DFT results

At the r2SCAN meta-GGA level, alpha-Ti3AlC2 shows a plasma energy of 3.3 eV, a root mean square Fermi speed of 0.42 ×10⁶ m/s, a states of both spins at Fermi level of 0.30 per eV per atom, an electron phonon coupling lambda of 0.19, a transport electron phonon coupling of 0.20 and a phonon energy below which half of the transport coupling lies of 34 meV.
At the r2SCAN meta-GGA level, CaAg2SiS4 [I222, #23] shows an elastic constant (C11) of 104 GPa, an elastic constant (C12) of 37.8 GPa, an elastic constant (C13) of 50.3 GPa, an elastic constant (C22) of 72.1 GPa, an elastic constant (C23) of 32.0 GPa and an elastic constant (C33) of 51.3 GPa.